1. Ba$_3$IrLuO$_9$Ru (space group P6$_3$mc, hexagonal): r²SCAN magnitude of the spin contribution to the ruthenium magnetic moment in the presence of SOC 1.17 μ_B
2. Li$_4$MnPu$_3$Se$_8$ (lithium manganese plutonium selenide) (space group R$\bar{3}$m, rhombohedral): r²SCAN magnitude of the spin contribution to the manganese magnetic moment in the presence of SOC 4.46 μ_B, magnitude of the spin contribution to the plutonium magnetic moment in the presence of SOC 4.44 μ_B, net spin magnetisation including spin-orbit coupling 18.56 μB per formula unit
3. Ba$_5$Pt$_2$GaO$_{11}$ (barium platinum gallium oxide) (space group Pnma, orthorhombic): r²SCAN magnitude of the spin contribution to the platinum magnetic moment in the presence of SOC 0.07 μ_B, net spin magnetisation including spin-orbit coupling 0.39 μB per formula unit
4. HfTi$_4$S$_8$ (hafnium titanium sulfide) (space group R$\bar{3}$m, rhombohedral): r²SCAN magnitude of the spin contribution to the titanium magnetic moment in the presence of SOC 0.23 μ_B, net spin magnetisation including spin-orbit coupling 0.72 μB per formula unit
5. AuCr$_4$Se$_8$ (gold chromium selenide) (space group F$\bar{4}$3m, cubic): r²SCAN magnitude of the spin contribution to the chromium magnetic moment in the presence of SOC 2.80 μ_B, magnitude of the spin contribution to the selenium magnetic moment in the presence of SOC 0.17 μ_B, net spin magnetisation including spin-orbit coupling 10.50 μB per formula unit
6. F$_6$NO$_2$Os (space group Cmmm, orthorhombic): r2SCAN+rVV10 magnitude of the spin contribution to the osmium magnetic moment in the presence of SOC 1.36 μ_B
7. RhPt$_6$Zn intermetallic (space group P4/mmm, tetragonal): r²SCAN magnitude of the spin contribution to the rhodium magnetic moment in the presence of SOC 0.82 μ_B, magnitude of the spin contribution to the platinum magnetic moment in the presence of SOC 0.21 μ_B, net spin magnetisation including spin-orbit coupling 2.00 μB per formula unit
8. Tl2AgCu2F7 (space group I4/mmm): r2SCAN+U magnitude of the spin contribution to the copper magnetic moment in the presence of SOC 0.79 μ_B
9. NaPuTeSe (space group R3m): r2SCAN+rVV10 magnitude of the spin contribution to the plutonium magnetic moment in the presence of SOC 4.68 μ_B, net spin magnetisation including spin-orbit coupling 4.86 μB per formula unit
10. Fe2NiAu (space group P4mm): r²SCAN magnitude of the spin contribution to the nickel magnetic moment in the presence of SOC 0.72 μ_B, net spin magnetisation including spin-orbit coupling 6.57 μB per formula unit
11. PbFeCr2F8 (space group P-1): r2SCAN+U magnitude of the spin contribution to the iron magnetic moment in the presence of SOC 3.48 μ_B, magnitude of the spin contribution to the chromium magnetic moment in the presence of SOC 3.05 μ_B, net spin magnetisation including spin-orbit coupling 4.00 μB per formula unit
12. K3Cr2UTe6 (space group C2/m): r2SCAN+rVV10 magnitude of the spin contribution to the chromium magnetic moment in the presence of SOC 3.43 μ_B, magnitude of the spin contribution to the uranium magnetic moment in the presence of SOC 2.34 μ_B, net spin magnetisation including spin-orbit coupling 8.92 μB per formula unit
13. LiBa2UTe5 (space group Cmc2_1): r2SCAN+rVV10 magnitude of the spin contribution to the uranium magnetic moment in the presence of SOC 1.63 μ_B
14. KN$_3$NpO$_{11}$ (space group C2/c, monoclinic): r2SCAN+U magnitude of the spin contribution to the neptunium magnetic moment in the presence of SOC 0.72 μ_B, net spin magnetisation including spin-orbit coupling 0.93 μB per formula unit
15. VFeRhIr (space group I-4m2): r²SCAN magnitude of the spin contribution to the vanadium magnetic moment in the presence of SOC 0.98 μ_B, magnitude of the spin contribution to the iron magnetic moment in the presence of SOC 3.11 μ_B
16. Eu$_4$LuSn$_3$S$_{12}$ (europium lutetium tin sulfide) (space group Pmc2$_1$, orthorhombic): r²SCAN magnitude of the spin contribution to the europium magnetic moment in the presence of SOC 6.63 μ_B, net spin magnetisation including spin-orbit coupling 13.46 μB per formula unit
17. Cr$_2$NiIr$_9$ intermetallic (space group P4/mmm, tetragonal): r²SCAN magnitude of the spin contribution to the chromium magnetic moment in the presence of SOC 2.27 μ_B, magnitude of the spin contribution to the nickel magnetic moment in the presence of SOC 0.67 μ_B, magnitude of the spin contribution to the iridium magnetic moment in the presence of SOC 0.29 μ_B, net spin magnetisation including spin-orbit coupling 1.35 μB per formula unit
18. HfCrSb$_4$ (hafnium chromium antimonide) (space group Cm, monoclinic): r²SCAN magnitude of the spin contribution to the chromium magnetic moment in the presence of SOC 3.37 μ_B
19. Al$_2$CoMn$_2$Ni$_2$Pt (space group P$\bar{4}$m2, tetragonal): r²SCAN magnitude of the spin contribution to the manganese magnetic moment in the presence of SOC 3.63 μ_B, magnitude of the spin contribution to the cobalt magnetic moment in the presence of SOC 1.54 μ_B, magnitude of the spin contribution to the platinum magnetic moment in the presence of SOC 0.26 μ_B, net spin magnetisation including spin-orbit coupling 10.40 μB per formula unit
20. Am$_6$ZrO$_{12}$ (americium zirconium oxide) (space group R$\bar{3}$, rhombohedral): r²SCAN magnitude of the spin contribution to the americium magnetic moment in the presence of SOC 4.93 μ_B, net spin magnetisation including spin-orbit coupling 33.02 μB per formula unit
21. Tl3La2PuTe6 (space group C2/m): r2SCAN+rVV10 magnitude of the spin contribution to the plutonium magnetic moment in the presence of SOC 4.81 μ_B
22. RbAgPu$_2$Te$_4$ (rubidium silver plutonium telluride) (space group Cmcm, orthorhombic): r2SCAN+rVV10 magnitude of the spin contribution to the plutonium magnetic moment in the presence of SOC 4.81 μ_B
23. YBiCr$_2$O$_6$ (yttrium bismuth chromium oxide) (space group R3, rhombohedral): r2SCAN+U magnitude of the spin contribution to the chromium magnetic moment in the presence of SOC 2.38 μ_B
24. Sc$_4$Co$_2$Ir intermetallic (space group R$\bar{3}$m, rhombohedral): r²SCAN magnitude of the spin contribution to the cobalt magnetic moment in the presence of SOC 1.02 μ_B
25. TiAuIn$_2$ intermetallic (space group P4/mmm, tetragonal): r²SCAN magnitude of the spin contribution to the titanium magnetic moment in the presence of SOC 0.82 μ_B
26. MnFePt$_2$ intermetallic (space group Cmmm, orthorhombic): r²SCAN magnitude of the spin contribution to the manganese magnetic moment in the presence of SOC 3.97 μ_B, magnitude of the spin contribution to the iron magnetic moment in the presence of SOC 3.34 μ_B
27. Na2Sc2USe6 (space group C2/m): r2SCAN+rVV10 magnitude of the spin contribution to the uranium magnetic moment in the presence of SOC 1.84 μ_B
28. HfTiSi (hafnium titanium silicide) (space group P4/nmm, tetragonal): r²SCAN magnitude of the spin contribution to the titanium magnetic moment in the presence of SOC 0.63 μ_B
29. monoclinic HO$_2$Yb: r²SCAN magnitude of the spin contribution to the ytterbium magnetic moment in the presence of SOC 0.86 μ_B
30. HfVB$_2$ (hafnium vanadium boride) (space group Amm2, orthorhombic): r²SCAN magnitude of the spin contribution to the vanadium magnetic moment in the presence of SOC 0.44 μ_B
31. CoPt$_2$Cu intermetallic (space group P4/mmm, tetragonal): r²SCAN magnitude of the spin contribution to the cobalt magnetic moment in the presence of SOC 2.22 μ_B, magnitude of the spin contribution to the platinum magnetic moment in the presence of SOC 0.27 μ_B, net spin magnetisation including spin-orbit coupling 2.64 μB per formula unit
32. Rb$_3$LiPu$_2$O$_9$ (rubidium lithium plutonium oxide) (space group P$\bar{3}$m1, trigonal): r²SCAN magnitude of the spin contribution to the plutonium magnetic moment in the presence of SOC 1.11 μ_B